DFT results

orthorhombic Ni2Si (Pnma), antisite mixing between the sublattices, chemical long-range order 0.91 on a scale from 0 for random to 1 for ordered
functional: DFT (PBEsol)
typical spacing from one silicon atom to the closest other silicon atom: 3.02 Å
typical dNN(Si→Ni): 2.28 Å
typical spacing from one nickel atom to the closest other nickel atom: 2.49 Å